First-principles data

Q: What does PET-OMat-S (machine-learned potential) give for Ni₆SnSb (space group P6̄m2) (superlattice with a 1 + 1 repeat)?
A: The heat of formation is -0.2 eV atom⁻¹.

Q: What does HSE06 give for TaZn₃ (space group P6̄m2)?
A: The heat of formation is 0.0 eV atom⁻¹.